Simulation summary

Hf3S4Se8Ti2Zr (space group #1) was studied in r2SCAN+D3(BJ), where its formation energy referenced to the C2/m phases of Hf2TiS2Se4 and Zr2TiS2Se4 equals 0.111 meV atom⁻¹.